## SiO₂/4H-SiC structure with polar interfaces, C atom (bonded to 4 Si at 1.85 to 1.88 Å; 4.0 Å into the 4H-SiC from the interface at the Si face (0001) of 4H-SiC) in a stack
HSE06 results
remark: one small model of the interface
intrinsic-atomic-orbital (IAO) charge of C (ground state): -1.09 e